Simulation summary

r2SCAN+rVV10 gives PrSn3 (Pm-3m) a volumetric mass density of 7.69 g/cc, an energy relative to competing phases of 29 meV per atom and a DOS at the Fermi level of 0.63 per eV per atom. HSE06 predicts that gamma-WFe2O6 has a formation energy per atom of -1.89 eV atom⁻¹.